Rb₃Sc₃Po₂Se₄ [C2/m, no. 12] by r2SCAN => ρ_calc 5.06 g/cm3, energy relative to competing phases 30 meV/atom, cohesive energy Ec 4.00 eV/atom
NbGeAs [Pnma, no. 62] by r2SCAN => ρ_calc 7.81 g/cm3, energy relative to competing phases 55 meV/atom, cohesive energy Ec 4.85 eV/atom, total DOS at the Fermi energy 0.17 per eV per atom
Cs₂Rb₆K₆Si₄Te₃F₂₄ [R-3m, no. 166] by r2SCAN => ρ_calc 3.19 g/cm3, energy relative to competing phases 11 meV/atom, cohesive energy Ec 4.25 eV/atom
Re6C2N [P-62m] by r2SCAN => ρ_calc 18.58 g/cm3, energy relative to competing phases 2 meV/atom, cohesive energy Ec 7.23 eV/atom, total DOS at the Fermi energy 0.24 per eV per atom
Na₂₃Sb₇S₃₂ [C2, no. 5] by r2SCAN => ρ_calc 2.66 g/cm3, energy relative to competing phases 19 meV/atom, cohesive energy Ec 3.11 eV/atom
Co₂Ga₄O₉ [C2/m, no. 12] by r2SCAN+U => ρ_calc 5.99 g/cm3, energy relative to competing phases 41 meV/atom
Y₃Pd₂₀Si₆ [Fm-3m, no. 225] by r2SCAN => ρ_calc 9.34 g/cm3, energy relative to competing phases -36 meV/atom, cohesive energy Ec 5.05 eV/atom, total DOS at the Fermi energy 0.37 per eV per atom
NbMoNi₃Si [P6₃mc, no. 186] by r2SCAN => ρ_calc 8.71 g/cm3, energy relative to competing phases 44 meV/atom, cohesive energy Ec 5.53 eV/atom, total DOS at the Fermi energy 0.94 per eV per atom
CdBeTe₂ [Pca2₁, no. 29] by r2SCAN+rVV10 => ρ_calc 5.63 g/cm3, energy relative to competing phases 18 meV/atom, cohesive energy Ec 3.03 eV/atom
YSbCl₃ [P-3, no. 147] by r2SCAN+rVV10 => ρ_calc 3.31 g/cm3, energy relative to competing phases 46 meV/atom, cohesive energy Ec 4.31 eV/atom
Cs₄Fe₅Ge₄Si₃O₂₄ [P-1, no. 2] by r2SCAN+U => ρ_calc 3.76 g/cm3, energy relative to competing phases 31 meV/atom
Ba₃₂Y₁₆CuO₄₈F₁₅ [Cm, no. 8] by r2SCAN => ρ_calc 5.47 g/cm3, energy relative to competing phases 15 meV/atom, cohesive energy Ec 5.95 eV/atom
CaBe₁₁Se₁₂ [P-31m, no. 162] by HSE06 => ρ_calc 4.72 g/cm3
Pd13Ge2 [P-1] by r2SCAN => ρ_calc 11.33 g/cm3, energy relative to competing phases 32 meV/atom, cohesive energy Ec 4.29 eV/atom, total DOS at the Fermi energy 0.65 per eV per atom
SrLa12Sn2TcO24 [R-3] by HSEsol => ρ_calc 6.10 g/cm3, energy relative to competing phases 99 meV/atom
Mg₁₃AlTe₇Se₇ [R3, no. 146] by HSEsol => ρ_calc 3.65 g/cm3
RaB₂O₄ [Pbcn, no. 60] by r2SCAN+rVV10 => ρ_calc 5.00 g/cm3, cohesive energy Ec 6.53 eV/atom
MgTi36InSi16N18 [Pm] by r2SCAN => ρ_calc 4.76 g/cm3, energy relative to competing phases 79 meV/atom, cohesive energy Ec 5.92 eV/atom, total DOS at the Fermi energy 0.35 per eV per atom
Ba₅Ru₂O₉(O₂) [C2/c, no. 15] by r2SCAN+rVV10 => ρ_calc 6.45 g/cm3, energy relative to competing phases -30 meV/atom, cohesive energy Ec 5.44 eV/atom
Mg2CdAs2 [P63mc] by r2SCAN => ρ_calc 4.23 g/cm3, energy relative to competing phases 32 meV/atom, cohesive energy Ec 2.60 eV/atom
ordered Sr₀.₅Ca₀.₅UO₄ [P2₁/m, no. 11] by r2SCAN => ρ_calc 7.65 g/cm3, energy relative to competing phases 6 meV/atom, cohesive energy Ec 6.59 eV/atom
TbScPd [I4₁/amd, no. 141] by r2SCAN => ρ_calc 7.73 g/cm3, energy relative to competing phases 39 meV/atom, total DOS at the Fermi energy 0.46 per eV per atom
K2Ba2MgHf2O5F6 [P4/nmm] by r2SCAN+rVV10 => ρ_calc 5.91 g/cm3, energy relative to competing phases 32 meV/atom, cohesive energy Ec 5.97 eV/atom
Ba2Pa2Hf2SbN6 [I4/mmm] by r2SCAN+rVV10 => ρ_calc 9.09 g/cm3, cohesive energy Ec 6.51 eV/atom, total DOS at the Fermi energy 0.03 per eV per atom